Simulation summary

When nickel dichloride (NiCl2) (Pnnm) is calculated with r2SCAN+U, the ΔEf is -0.97 eV per atom. Measurements on NiCl2 (CdCl2 type, R-3m) find a formation enthalpy of -305.5 kJ/mol.